Computed values

Ba3Be3As2PH3 [R3] by GGA-PBEsol → modulus of rigidity (Hill average) 45.64 GPa, Young's modulus (Voigt–Reuss–Hill average) 109.3 GPa, largest normal-mode wavenumber at the simulation cell's Brillouin-zone center 1469 1/cm, energy relative to the composition-weighted average of BaBePH and BaBeAsH in their P3m1 forms -0.135 meV per atom, ν (Hill average) 0.198, v_L (polycrystal) 4.967 km s⁻¹
WO3 [P4/nmm] by LDA → modulus of rigidity (Hill average) 104.4 GPa, Young's modulus (Voigt–Reuss–Hill average) 268.9 GPa, elastic tensor component C11 360.8 GPa, elastic tensor component C12 216.0 GPa, elastic tensor component C13 126.4 GPa, elastic tensor component C33 284.3 GPa